Relaxed structures from a DFT study of Ar at the coincidence interface of Cu(111) with bcc Ta(110)

They can include metastable forms and reference structures, such as a clean host or a free molecule. Learned potentials proposed many of the starting structures, and made any amorphous part.

A periodic cell (ArCu97Ta40), relaxed in r2SCAN with the first 24 atoms held:
138
Lattice="7.5846 4.379 0 -2.5282 8.7579 0 0.9129 1.7468 23.9855" pbc="T T T"
Ta 0.338 3.872 20.048
Ta 3.619 4.77 20.002
Ta 6.896 5.652 20.015
Ta 4.634 7.392 20.05
Ta -0.975 8.268 20.037
Ta 0.043 10.903 19.997
Ta 3.338 11.817 20.033
Ta 1.357 6.507 20.109
Ta 2.33 9.189 20.098
Ta 5.619 10.016 20.083
Cu 1.108 2.26 22.237
Cu 2.27 4.449 22.222
Cu 5.094 4.63 22.236
Cu 1.385 11.192 22.22
Cu 3.554 6.615 22.31
Cu 6.22 6.824 22.319
Cu 0.084 9.008 22.298
Cu 5.026 13.202 22.303
Cu 4.904 8.844 22.408
Cu 3.815 10.988 22.425
Cu 6.289 11.154 22.401
Cu 7.389 9.021 22.455
Cu 1.112 6.769 22.619
Cu 2.482 8.844 22.604
Cu 2.853 2.094 0.325
Cu 0.292 2.045 0.407
Cu 4.107 4.248 0.397
Cu 6.634 4.24 0.387
Cu -0.921 8.675 0.362
Cu 2.854 10.816 0.407
Cu 5.403 10.844 0.44
Cu 1.563 4.211 0.493
Cu 2.849 6.382 0.545
Cu 5.355 6.419 0.503
Cu 4.123 8.601 0.502
Cu 1.582 8.652 0.498
Cu -0.985 4.24 0.592
Cu 0.294 6.46 0.599
Cu 1.641 1.351 2.446
Cu 2.896 3.518 2.483
Cu 5.427 3.525 2.468
Cu 4.144 5.686 2.548
Cu 6.686 5.705 2.501
Cu 2.863 7.884 2.55
Cu 1.624 10.108 2.487
Cu 4.145 10.089 2.499
Cu 5.431 12.297 2.466
Cu 0.345 3.505 2.55
Cu -0.937 5.708 2.593
Cu 1.599 5.688 2.579
Cu 0.346 7.922 2.551
Cu 5.381 7.875 2.585
Cu 0.416 0.612 4.528
Cu 1.66 2.796 4.547
Cu 4.199 2.798 4.536
Cu 4.201 11.55 4.531
Cu 0.363 4.969 4.632
Cu 2.908 4.964 4.588
Cu 5.457 4.979 4.56
Cu 4.155 7.146 4.617
Cu -0.874 7.176 4.599
Cu 1.633 7.154 4.62
Cu 6.695 7.164 4.603
Cu 2.914 9.347 4.565
Cu 5.422 9.346 4.617
Cu 0.398 9.373 4.563
Cu 0.43 2.071 6.598
Cu 2.949 2.08 6.585
Cu 1.669 4.25 6.649
Cu 4.221 4.251 6.611
Cu 6.773 4.254 6.568
Cu -0.827 8.632 6.637
Cu 1.676 8.612 6.638
Cu 2.968 10.803 6.572
Cu 5.496 10.814 6.634
Cu 0.409 6.424 6.716
Cu 2.929 6.388 6.668
Cu 5.465 6.433 6.663
Cu 4.206 8.599 6.66
Cu 6.72 8.62 6.704
Cu 6.807 5.707 8.62
Cu 2.975 7.823 8.642
Cu 1.698 10.108 8.596
Cu 4.268 10.063 8.643
Cu 3.022 12.256 8.567
Cu 0.472 3.508 8.707
Cu 2.968 3.556 8.656
Cu -0.815 10.11 8.654
Cu 5.511 12.26 8.674
Cu -0.81 5.702 8.81
Cu 1.716 5.689 8.828
Cu 4.259 5.707 8.759
Cu 0.46 7.89 8.771
Cu 5.513 7.894 8.814
Cu 5.69 4.861 10.636
Cu 1.773 11.666 10.559
Cu -2.036 9.331 10.743
Cu 0.364 9.47 10.712
Cu 4.239 11.476 10.723
Cu 1.89 2.83 10.843
Cu 6.958 7.035 10.778
Cu 0.481 4.762 10.877
Cu -0.893 7.265 10.856
Cu 3.144 5.057 10.96
Cu 1.426 6.882 11.044
Cu 4.596 7.013 11.028
Ar 2.908 9.019 11.04
Cu 5.681 9.399 10.97
Ta 0.875 1.752 13.108
Ta 5.155 5.202 13.127
Ta 1.537 11.345 13.099
Ta 4.972 12.244 13.117
Ta 1.895 4.364 13.181
Ta -0.374 6.053 13.168
Ta 2.94 6.949 13.244
Ta 6.175 7.84 13.183
Ta 0.515 8.655 13.2
Ta 4.022 9.659 13.234
Ta 3.569 4.77 15.437
Ta 6.845 5.66 15.416
Ta 2.303 9.168 15.443
Ta 0.02 10.899 15.421
Ta 3.313 11.784 15.402
Ta 0.277 3.903 15.464
Ta 1.297 6.532 15.479
Ta 4.569 7.41 15.486
Ta -0.998 8.278 15.459
Ta 5.601 10.038 15.501
Ta 0.937 1.709 17.732
Ta 1.95 4.341 17.746
Ta 5.229 5.21 17.732
Ta 1.688 11.342 17.728
Ta 4.979 12.222 17.746
Ta -0.329 6.082 17.808
Ta 2.953 6.974 17.793
Ta 6.234 7.836 17.776
Ta 0.686 8.714 17.773
Ta 3.958 9.605 17.795

A periodic cell (ArCu97Ta40), relaxed in r2SCAN with the first 24 atoms held:
138
Lattice="7.5846 4.379 0 -2.5282 8.7579 0 0.9129 1.7468 23.9855" pbc="T T T"
Ta 0.338 3.872 20.048
Ta 3.619 4.77 20.002
Ta 6.896 5.652 20.015
Ta 4.634 7.392 20.05
Ta -0.975 8.268 20.037
Ta 0.043 10.903 19.997
Ta 3.338 11.817 20.033
Ta 1.357 6.507 20.109
Ta 2.33 9.189 20.098
Ta 5.619 10.016 20.083
Cu 1.108 2.26 22.237
Cu 2.27 4.449 22.222
Cu 5.094 4.63 22.236
Cu 1.385 11.192 22.22
Cu 3.554 6.615 22.31
Cu 6.22 6.824 22.319
Cu 0.084 9.008 22.298
Cu 5.026 13.202 22.303
Cu 4.904 8.844 22.408
Cu 3.815 10.988 22.425
Cu 6.289 11.154 22.401
Cu 7.389 9.021 22.455
Cu 1.112 6.769 22.619
Cu 2.482 8.844 22.604
Cu 2.828 2.082 0.326
Cu 0.269 2.036 0.4
Cu 4.085 4.24 0.389
Cu 6.61 4.228 0.379
Cu -0.952 8.664 0.364
Cu 2.825 10.804 0.404
Cu 5.372 10.829 0.445
Cu 1.54 4.201 0.489
Cu 2.822 6.369 0.542
Cu 5.33 6.41 0.495
Cu 1.548 8.641 0.498
Cu 4.093 8.585 0.499
Cu -1.012 4.233 0.585
Cu 0.264 6.453 0.601
Cu 1.593 1.329 2.443
Cu 0.301 3.487 2.536
Cu 2.861 3.506 2.47
Cu 5.383 3.503 2.457
Cu 4.1 5.67 2.537
Cu 6.644 5.684 2.483
Cu 2.802 7.863 2.542
Cu 1.57 10.086 2.491
Cu 4.088 10.053 2.493
Cu 5.38 12.27 2.464
Cu -0.993 5.684 2.598
Cu 1.549 5.669 2.577
Cu 0.285 7.899 2.563
Cu 5.334 7.855 2.576
Cu 0.351 0.571 4.515
Cu 1.632 2.782 4.506
Cu 4.138 2.771 4.536
Cu 5.39 4.949 4.532
Cu 4.126 11.479 4.497
Cu 0.294 4.936 4.627
Cu 2.845 4.951 4.59
Cu -0.964 7.129 4.625
Cu 1.546 7.123 4.627
Cu 4.052 7.137 4.585
Cu 6.636 7.134 4.571
Cu 0.322 9.337 4.578
Cu 2.828 9.309 4.579
Cu 5.342 9.302 4.636
Cu 0.427 2.064 6.483
Cu 5.31 6.438 6.534
Cu 4.148 12.88 6.474
Cu 2.902 2.035 6.599
Cu 1.598 4.224 6.638
Cu 4.144 4.231 6.607
Cu 2.874 10.741 6.588
Cu 0.31 6.38 6.71
Cu 2.823 6.392 6.702
Cu -0.93 8.579 6.663
Cu 1.587 8.559 6.666
Cu 4.086 8.567 6.723
Cu 6.633 8.57 6.699
Cu 5.377 10.74 6.692
Ar 6.723 5.681 8.622
Cu 2.843 12.114 8.583
Cu 2.881 3.539 8.652
Cu 0.432 3.587 8.738
Cu 4.045 5.7 8.75
Cu 1.641 9.963 8.669
Cu -0.781 10.092 8.66
Cu -0.9 5.635 8.812
Cu 1.596 5.7 8.835
Cu 0.335 7.835 8.771
Cu 5.347 7.967 8.823
Cu 4.095 10.02 8.811
Cu 5.435 12.096 8.754
Cu 2.857 7.827 8.88
Cu 1.593 11.492 10.565
Cu 5.458 4.774 10.716
Cu 0.258 9.39 10.737
Cu 1.716 2.811 10.813
Cu 0.362 4.833 10.922
Cu 3.048 5.023 10.931
Cu 6.799 7.027 10.904
Cu -0.972 7.178 10.874
Cu 4.02 11.376 10.884
Cu 5.427 13.616 10.916
Cu 1.479 7.027 10.994
Cu 4.324 7.18 10.989
Cu 2.684 9.207 10.995
Cu 5.468 9.367 10.961
Ta 0.948 1.755 13.144
Ta 5.203 5.294 13.141
Ta 1.709 11.356 13.093
Ta 1.92 4.371 13.18
Ta -0.329 6.117 13.195
Ta 2.936 6.992 13.219
Ta 6.229 7.907 13.203
Ta 0.711 8.713 13.168
Ta 3.991 9.616 13.208
Ta 4.983 12.244 13.169
Ta 3.594 4.789 15.44
Ta 6.884 5.682 15.421
Ta -0.957 8.296 15.447
Ta 0.068 10.918 15.413
Ta 3.337 11.81 15.426
Ta 0.311 3.924 15.464
Ta 1.319 6.548 15.494
Ta 4.596 7.423 15.485
Ta 2.333 9.18 15.481
Ta 5.611 10.054 15.485
Ta 0.952 1.716 17.728
Ta 1.959 4.35 17.748
Ta 5.241 5.223 17.732
Ta 1.7 11.35 17.727
Ta -0.317 6.091 17.807
Ta 2.961 6.984 17.799
Ta 6.254 7.846 17.776
Ta 0.693 8.721 17.78
Ta 3.976 9.61 17.799
Ta 4.992 12.23 17.752

A periodic cell (ArCu98Ta40), relaxed in r2SCAN with the first 24 atoms held:
139
Lattice="7.5846 4.379 0 -2.5282 8.7579 0 0.9129 1.7468 23.9855" pbc="T T T"
Ta 0.338 3.872 20.048
Ta 3.619 4.77 20.002
Ta 6.896 5.652 20.015
Ta 4.634 7.392 20.05
Ta -0.975 8.268 20.037
Ta 0.043 10.903 19.997
Ta 3.338 11.817 20.033
Ta 1.357 6.507 20.109
Ta 2.33 9.189 20.098
Ta 5.619 10.016 20.083
Cu 1.108 2.26 22.237
Cu 2.27 4.449 22.222
Cu 5.094 4.63 22.236
Cu 1.385 11.192 22.22
Cu 3.554 6.615 22.31
Cu 6.22 6.824 22.319
Cu 0.084 9.008 22.298
Cu 5.026 13.202 22.303
Cu 4.904 8.844 22.408
Cu 3.815 10.988 22.425
Cu 6.289 11.154 22.401
Cu 7.389 9.021 22.455
Cu 1.112 6.769 22.619
Cu 2.482 8.844 22.604
Cu 2.812 2.099 0.304
Cu -0.966 8.687 0.347
Cu 0.25 2.057 0.392
Cu 6.597 4.25 0.38
Cu 4.074 4.252 0.379
Cu 2.816 10.826 0.388
Cu 5.366 10.861 0.428
Cu 1.53 4.212 0.474
Cu 2.818 6.383 0.52
Cu 5.321 6.429 0.481
Cu 4.091 8.614 0.478
Cu 1.54 8.662 0.465
Cu -1.021 4.258 0.567
Cu 0.255 6.476 0.565
Cu 1.548 1.371 2.413
Cu 2.826 3.516 2.447
Cu 1.546 10.12 2.438
Cu 0.277 3.531 2.518
Cu 5.355 3.534 2.451
Cu 1.534 5.703 2.522
Cu 4.083 5.695 2.498
Cu 6.613 5.723 2.48
Cu 0.265 7.943 2.5
Cu 2.796 7.904 2.484
Cu 5.321 7.902 2.532
Cu 4.079 10.114 2.461
Cu 5.355 12.317 2.461
Cu -0.997 5.742 2.553
Cu 0.283 0.633 4.523
Cu 1.536 2.816 4.518
Cu 4.085 2.789 4.502
Cu 2.814 4.949 4.49
Cu 5.35 4.987 4.521
Cu 1.531 7.186 4.519
Cu 4.066 7.175 4.511
Cu 6.598 7.201 4.548
Cu 0.24 9.419 4.473
Cu 2.814 9.374 4.481
Cu 5.336 9.389 4.545
Cu 4.094 11.565 4.518
Cu 0.283 5.021 4.579
Cu -0.968 7.215 4.583
Cu 1.433 8.737 6.429
Cu 4.087 4.228 6.542
Cu 2.827 6.343 6.451
Cu 4.09 8.641 6.543
Cu 2.803 10.807 6.54
Cu 0.268 2.099 6.578
Cu 2.768 2.116 6.581
Cu 1.54 4.277 6.589
Cu 6.611 4.253 6.571
Cu 5.334 6.447 6.55
Cu -1.013 8.674 6.641
Cu 6.628 8.703 6.594
Cu 5.393 10.856 6.602
Cu 0.321 6.497 6.698
Cu 2.522 7.792 8.175
Cu 5.503 7.882 8.541
Cu 4.118 10.208 8.513
Cu 0.337 3.565 8.637
Cu 2.792 3.593 8.632
Cu 4.067 5.721 8.57
Cu 6.605 5.708 8.588
Cu 1.473 10.1 8.621
Cu 2.789 12.242 8.57
Cu 1.489 1.384 8.68
Cu 5.289 12.308 8.74
Cu -0.991 5.724 8.829
Cu 1.53 5.715 8.796
Cu 0.193 7.921 8.776
Ar 3.543 8.36 10.069
Cu 5.371 4.897 10.524
Cu 4.014 2.882 10.596
Cu 6.822 7.15 10.654
Cu 1.657 2.855 10.801
Cu 0.038 9.428 10.759
Cu 5.193 13.723 10.843
Cu 0.432 4.883 10.862
Cu 2.97 5.148 10.87
Cu -1.127 7.304 10.877
Cu 3.908 11.43 10.893
Cu 1.261 7.093 11.097
Cu 5.662 9.491 11.182
Cu 4.653 6.963 11.467
Cu 2.243 9.54 11.484
Ta 0.955 1.688 13.143
Ta 1.954 4.329 13.157
Ta 5.282 5.164 13.151
Ta -0.308 6.068 13.208
Ta 6.357 7.834 13.248
Ta 1.714 11.344 13.189
Ta 5.009 12.167 13.175
Ta 2.88 6.96 13.312
Ta 0.604 8.673 13.281
Ta 4.053 9.531 13.336
Ta 3.608 4.749 15.431
Ta 6.901 5.638 15.447
Ta 0.348 3.888 15.494
Ta 1.313 6.517 15.528
Ta 4.62 7.374 15.513
Ta -0.976 8.252 15.511
Ta 2.339 9.14 15.535
Ta 5.645 10 15.527
Ta 0.059 10.884 15.45
Ta 3.36 11.771 15.458
Ta 0.954 1.702 17.747
Ta 5.242 5.207 17.738
Ta 1.704 11.334 17.747
Ta 1.971 4.333 17.754
Ta -0.311 6.071 17.825
Ta 2.97 6.963 17.814
Ta 6.259 7.826 17.795
Ta 0.697 8.704 17.811
Ta 3.979 9.592 17.828
Ta 4.991 12.214 17.772

A slab (ArCu98Ta40), relaxed in r2SCAN with the first 24 atoms held:
139
Lattice="7.5846 4.379 0 -2.5282 8.7579 0 0 0 34.55" pbc="T T F"
Ta 2.571 2.145 13.294
Ta 0.338 3.872 13.345
Ta 3.619 4.77 13.299
Ta 6.896 5.652 13.312
Ta 4.634 7.392 13.348
Ta -0.975 8.268 13.334
Ta 3.338 11.817 13.331
Ta 1.357 6.507 13.406
Ta 2.33 9.189 13.396
Ta 5.619 10.016 13.38
Cu 1.108 2.26 15.534
Cu 3.913 2.434 15.518
Cu 2.27 4.449 15.52
Cu 5.094 4.63 15.534
Cu 7.554 4.444 15.601
Cu 3.554 6.615 15.607
Cu 6.22 6.824 15.617
Cu 0.084 9.008 15.596
Cu -1.296 6.775 15.698
Cu 4.904 8.844 15.705
Cu 3.815 10.988 15.722
Cu -0.196 4.642 15.753
Cu 1.112 6.769 15.916
Cu 2.482 8.844 15.901
Ta 0.951 1.712 6.494
Ta 4.236 2.576 6.497
Ta 1.959 4.341 6.498
Ta 5.245 5.207 6.495
Ta -0.32 6.086 6.509
Ta 2.972 6.966 6.509
Ta 6.254 7.838 6.503
Ta 0.695 8.709 6.507
Ta 3.988 9.589 6.51
Ta 4.999 12.217 6.502
Ta 2.593 2.144 8.711
Ta 0.313 3.901 8.725
Ta 3.601 4.774 8.712
Ta 6.89 5.65 8.712
Ta 1.326 6.526 8.743
Ta 4.612 7.402 8.733
Ta -0.944 8.272 8.731
Ta 2.342 9.149 8.742
Ta 5.626 10.026 8.744
Ta 3.355 11.776 8.721
Ta 0.956 1.706 11.03
Ta 4.231 2.579 11.037
Ta 1.962 4.342 11.04
Ta 5.24 5.213 11.033
Ta -0.312 6.076 11.094
Ta 2.966 6.973 11.076
Ta 6.252 7.835 11.064
Ta 0.701 8.704 11.075
Ta 3.982 9.598 11.086
Ta 5.002 12.217 11.054
Cu 3.726 3.844 17.624
Cu -0.077 1.615 17.683
Cu 2.477 1.67 17.66
Cu 1.169 3.799 17.704
Cu 6.256 3.813 17.702
Cu 4.982 6.001 17.691
Cu -1.31 8.219 17.736
Cu 2.443 5.965 17.789
Cu 3.728 8.139 17.84
Cu 6.231 8.173 17.793
Cu 2.457 10.407 17.786
Cu 5.001 10.359 17.796
Cu -0.106 5.995 17.875
Cu 1.171 8.217 17.881
Cu 1.206 0.914 19.778
Cu -0.06 3.079 19.809
Cu 2.473 3.102 19.762
Cu 4.987 3.107 19.794
Cu 3.735 5.272 19.797
Cu 6.262 5.281 19.782
Cu 3.709 9.65 19.847
Cu 1.183 9.68 19.844
Cu 4.984 11.851 19.805
Cu -1.353 5.256 19.877
Cu 1.191 5.259 19.851
Cu 2.447 7.449 19.873
Cu 4.989 7.444 19.851
Cu -0.092 7.467 19.877
Cu 1.206 2.369 21.862
Cu 3.725 2.377 21.875
Cu -0.074 4.544 21.906
Cu 2.466 4.551 21.878
Cu 4.996 4.56 21.868
Cu 7.522 4.558 21.862
Cu -1.351 6.738 21.908
Cu 1.182 6.734 21.917
Cu 3.72 6.733 21.903
Cu 6.258 6.738 21.886
Cu -0.077 8.939 21.895
Cu 2.446 8.93 21.907
Cu 4.972 8.921 21.913
Cu 3.718 11.125 21.881
Cu -0.063 1.63 23.94
Cu 2.461 1.634 23.947
Cu 1.198 3.816 23.95
Cu 3.728 3.822 23.945
Cu 6.254 3.822 23.94
Cu -0.079 6.003 23.969
Cu 2.455 6.002 23.961
Cu 4.989 6.006 23.953
Cu -1.338 8.198 23.955
Cu 1.186 8.195 23.966
Cu 3.713 8.191 23.967
Cu 6.246 8.192 23.962
Cu 2.455 10.389 23.953
Cu 4.976 10.384 23.963
Cu 1.193 0.903 26.007
Cu -0.071 3.09 26.009
Cu 2.459 3.093 26.008
Cu 4.987 3.093 26.007
Cu -1.342 5.278 26.021
Cu 1.189 5.279 26.018
Cu 3.721 5.281 26.013
Cu 6.252 5.281 26.005
Cu -0.077 7.469 26.021
Cu 2.45 7.467 26.022
Cu 4.981 7.468 26.018
Cu 1.19 9.661 26.014
Cu 3.715 9.658 26.018
Cu 4.981 11.849 26.012
Cu 1.192 2.365 28.05
Cu 3.72 2.365 28.052
Cu -0.076 4.552 28.057
Cu 2.456 4.553 28.053
Cu 4.985 4.555 28.05
Cu 7.512 4.555 28.05
Cu -1.341 6.743 28.06
Cu 1.188 6.742 28.063
Cu 3.718 6.742 28.059
Cu 6.248 6.743 28.053
Cu -0.074 8.934 28.056
Cu 2.452 8.933 28.06
Cu 4.98 8.931 28.061
Cu 3.718 11.123 28.055
Ar 1.215 6.715 31.678

A slab (ArCu98Ta40), relaxed in r2SCAN with the first 24 atoms held:
139
Lattice="7.5846 4.379 0 -2.5282 8.7579 0 0 0 34.55" pbc="T T F"
Ta 2.571 2.145 13.294
Ta 0.338 3.872 13.345
Ta 3.619 4.77 13.299
Ta 6.896 5.652 13.312
Ta 4.634 7.392 13.348
Ta -0.975 8.268 13.334
Ta 3.338 11.817 13.331
Ta 1.357 6.507 13.406
Ta 2.33 9.189 13.396
Ta 5.619 10.016 13.38
Cu 1.108 2.26 15.534
Cu 3.913 2.434 15.518
Cu 2.27 4.449 15.52
Cu 5.094 4.63 15.534
Cu 7.554 4.444 15.601
Cu 3.554 6.615 15.607
Cu 6.22 6.824 15.617
Cu 0.084 9.008 15.596
Cu -1.296 6.775 15.698
Cu 4.904 8.844 15.705
Cu 3.815 10.988 15.722
Cu -0.196 4.642 15.753
Cu 1.112 6.769 15.916
Cu 2.482 8.844 15.901
Ta 0.951 1.712 6.494
Ta 4.236 2.576 6.497
Ta 1.959 4.341 6.498
Ta 5.245 5.206 6.495
Ta -0.32 6.086 6.509
Ta 2.972 6.966 6.509
Ta 6.254 7.838 6.503
Ta 0.695 8.709 6.507
Ta 3.988 9.589 6.51
Ta 4.999 12.216 6.502
Ta 2.593 2.144 8.711
Ta 0.313 3.901 8.725
Ta 3.601 4.774 8.712
Ta 6.89 5.649 8.712
Ta 1.326 6.526 8.743
Ta 4.612 7.402 8.733
Ta -0.944 8.272 8.731
Ta 2.342 9.149 8.742
Ta 5.626 10.026 8.744
Ta 3.355 11.776 8.721
Ta 0.956 1.706 11.03
Ta 4.231 2.579 11.037
Ta 1.962 4.342 11.04
Ta 5.24 5.212 11.033
Ta -0.312 6.076 11.094
Ta 2.966 6.973 11.076
Ta 6.252 7.835 11.064
Ta 0.702 8.704 11.075
Ta 3.982 9.598 11.086
Ta 5.002 12.217 11.054
Cu 3.726 3.844 17.624
Cu -0.077 1.615 17.683
Cu 2.477 1.67 17.66
Cu 1.169 3.799 17.704
Cu 6.256 3.814 17.702
Cu 4.982 6.001 17.691
Cu -1.31 8.219 17.736
Cu 2.443 5.965 17.79
Cu 3.728 8.14 17.84
Cu 6.231 8.173 17.793
Cu 2.457 10.407 17.786
Cu 5.001 10.359 17.796
Cu -0.106 5.995 17.875
Cu 1.171 8.217 17.881
Cu 1.206 0.915 19.778
Cu -0.061 3.08 19.809
Cu 2.473 3.103 19.762
Cu 4.987 3.108 19.794
Cu 3.735 5.273 19.797
Cu 6.262 5.281 19.782
Cu 1.183 9.68 19.844
Cu 3.709 9.65 19.847
Cu 4.983 11.851 19.806
Cu -1.353 5.257 19.877
Cu 1.191 5.26 19.851
Cu 2.447 7.449 19.873
Cu 4.988 7.444 19.851
Cu -0.092 7.468 19.877
Cu 1.206 2.37 21.861
Cu 3.725 2.378 21.875
Cu -0.074 4.544 21.906
Cu 2.466 4.552 21.878
Cu 4.996 4.561 21.869
Cu 7.521 4.559 21.862
Cu -1.351 6.739 21.908
Cu 1.182 6.734 21.917
Cu 3.72 6.734 21.903
Cu 6.258 6.739 21.886
Cu -0.077 8.94 21.895
Cu 2.447 8.931 21.907
Cu 4.972 8.922 21.913
Cu 3.718 11.126 21.881
Cu -0.063 1.631 23.94
Cu 2.461 1.635 23.946
Cu 1.198 3.817 23.949
Cu 3.727 3.823 23.945
Cu 6.254 3.822 23.941
Cu -0.08 6.004 23.969
Cu 2.455 6.003 23.961
Cu 4.989 6.007 23.953
Cu -1.338 8.2 23.955
Cu 1.186 8.197 23.966
Cu 3.713 8.192 23.967
Cu 6.246 8.193 23.963
Cu 2.455 10.39 23.953
Cu 4.976 10.385 23.963
Cu 1.194 0.905 26.008
Cu -0.071 3.091 26.01
Cu 2.459 3.094 26.008
Cu 4.986 3.095 26.006
Cu -1.342 5.279 26.022
Cu 1.189 5.28 26.017
Cu 3.721 5.282 26.013
Cu 6.252 5.282 26.005
Cu -0.077 7.47 26.02
Cu 2.45 7.469 26.021
Cu 4.981 7.469 26.019
Cu 1.19 9.662 26.014
Cu 3.714 9.659 26.019
Cu 4.982 11.851 26.012
Cu 1.192 2.366 28.05
Cu 4.984 4.556 28.05
Cu 3.72 2.367 28.052
Cu -0.075 4.554 28.058
Cu 2.455 4.555 28.054
Cu 7.512 4.556 28.051
Cu -1.34 6.745 28.06
Cu 1.187 6.743 28.062
Cu 3.717 6.743 28.059
Cu 6.248 6.744 28.052
Cu -0.074 8.935 28.057
Cu 2.451 8.934 28.059
Cu 4.98 8.933 28.062
Cu 3.717 11.125 28.054
Ar 4.675 9.005 31.69

A slab (ArCu98Ta40), relaxed in r2SCAN with the first 24 atoms held:
139
Lattice="7.5846 4.379 0 -2.5282 8.7579 0 0 0 34.55" pbc="T T F"
Ta 2.571 2.145 13.294
Ta 0.338 3.872 13.345
Ta 3.619 4.77 13.299
Ta 6.896 5.652 13.312
Ta 4.634 7.392 13.348
Ta -0.975 8.268 13.334
Ta 3.338 11.817 13.331
Ta 1.357 6.507 13.406
Ta 2.33 9.189 13.396
Ta 5.619 10.016 13.38
Cu 1.108 2.26 15.534
Cu 3.913 2.434 15.518
Cu 2.27 4.449 15.52
Cu 5.094 4.63 15.534
Cu 7.554 4.444 15.601
Cu 3.554 6.615 15.607
Cu 6.22 6.824 15.617
Cu 0.084 9.008 15.596
Cu -1.296 6.775 15.698
Cu 4.904 8.844 15.705
Cu 3.815 10.988 15.722
Cu -0.196 4.642 15.753
Cu 1.112 6.769 15.916
Cu 2.482 8.844 15.901
Ta 0.951 1.712 6.494
Ta 4.236 2.576 6.497
Ta 1.959 4.341 6.498
Ta 5.245 5.207 6.495
Ta -0.32 6.086 6.509
Ta 2.972 6.966 6.509
Ta 6.254 7.838 6.503
Ta 0.695 8.709 6.507
Ta 3.988 9.589 6.51
Ta 4.999 12.217 6.502
Ta 2.593 2.144 8.711
Ta 0.313 3.901 8.725
Ta 3.601 4.774 8.712
Ta 6.89 5.65 8.712
Ta 1.326 6.526 8.743
Ta 4.612 7.402 8.733
Ta -0.944 8.273 8.731
Ta 2.342 9.149 8.742
Ta 5.626 10.027 8.744
Ta 3.355 11.776 8.721
Ta 0.956 1.706 11.03
Ta 4.231 2.579 11.037
Ta 1.962 4.342 11.04
Ta 5.24 5.213 11.033
Ta -0.312 6.076 11.094
Ta 2.966 6.973 11.076
Ta 6.252 7.835 11.064
Ta 0.701 8.704 11.075
Ta 3.982 9.598 11.086
Ta 5.002 12.217 11.054
Cu 3.726 3.844 17.624
Cu -0.077 1.615 17.683
Cu 2.477 1.67 17.66
Cu 1.169 3.799 17.704
Cu 6.256 3.814 17.702
Cu 4.982 6.001 17.691
Cu -1.31 8.219 17.736
Cu 2.443 5.965 17.79
Cu 3.728 8.14 17.84
Cu 6.231 8.173 17.793
Cu 2.457 10.407 17.786
Cu 5 10.359 17.796
Cu -0.106 5.995 17.875
Cu 1.171 8.217 17.881
Cu 1.206 0.914 19.778
Cu -0.061 3.08 19.809
Cu 2.473 3.102 19.762
Cu 4.987 3.107 19.794
Cu 3.735 5.273 19.797
Cu 6.261 5.281 19.782
Cu 1.182 9.68 19.844
Cu 3.709 9.65 19.847
Cu 4.983 11.851 19.806
Cu -1.354 5.257 19.877
Cu 1.191 5.259 19.851
Cu 2.446 7.449 19.873
Cu 4.988 7.444 19.851
Cu -0.093 7.468 19.877
Cu 1.206 2.369 21.862
Cu 3.724 2.378 21.875
Cu -0.074 4.544 21.906
Cu 2.465 4.551 21.878
Cu 4.995 4.56 21.869
Cu 7.521 4.559 21.862
Cu -1.352 6.739 21.908
Cu 1.181 6.734 21.917
Cu 3.719 6.733 21.903
Cu 6.258 6.739 21.886
Cu -0.078 8.939 21.895
Cu 2.446 8.931 21.907
Cu 4.971 8.922 21.912
Cu 3.717 11.126 21.881
Cu -0.063 1.63 23.94
Cu 2.46 1.635 23.947
Cu 1.197 3.817 23.949
Cu 3.727 3.822 23.946
Cu 6.253 3.822 23.941
Cu -0.08 6.004 23.969
Cu 2.454 6.003 23.96
Cu 4.988 6.006 23.953
Cu -1.339 8.199 23.955
Cu 1.185 8.196 23.966
Cu 3.712 8.192 23.967
Cu 6.245 8.193 23.962
Cu 2.454 10.39 23.953
Cu 4.976 10.385 23.963
Cu 1.193 0.904 26.007
Cu -0.072 3.091 26.01
Cu 2.458 3.094 26.008
Cu 4.986 3.094 26.008
Cu -1.343 5.278 26.021
Cu 1.188 5.279 26.017
Cu 3.72 5.282 26.013
Cu 6.251 5.282 26.006
Cu -0.078 7.47 26.02
Cu 2.45 7.468 26.021
Cu 4.98 7.468 26.018
Cu 1.19 9.662 26.014
Cu 3.714 9.659 26.019
Cu 4.981 11.85 26.013
Cu 1.192 2.366 28.05
Cu 4.983 4.556 28.049
Cu 7.512 4.557 28.05
Cu 3.718 2.366 28.052
Cu -0.076 4.553 28.058
Cu 2.454 4.554 28.054
Cu -1.34 6.743 28.059
Cu 1.187 6.743 28.062
Cu 3.716 6.743 28.059
Cu 6.247 6.744 28.053
Cu -0.075 8.934 28.057
Cu 2.451 8.933 28.06
Cu 4.979 8.932 28.061
Cu 3.717 11.123 28.055
Ar 4.149 11.432 31.682
